{"formula": "alpha′-Ag3In", "xc": "r²SCAN", "near-Fermi-level density of states (DOS, window half-width ≈ 0.2 eV) [states/eV per atom]": 0.283, "average band velocity magnitude at EF [10⁵ m/s]": 12.99, "direction-averaged Drude plasma frequency [eV]": 8.565, "ρ0λ averaged over transport directions [10⁻¹⁶ Ω m²]": 9.162}
{"formula": "cubic LiGa3", "sg": "Pm-3m, #221", "case": "at the lattice parameters of ScGa3", "xc": "LDA", "near-Fermi-level density of states (DOS, window half-width ≈ 0.2 eV) [states/eV per atom]": 0.359, "average band velocity magnitude at EF [10⁵ m/s]": 12.07}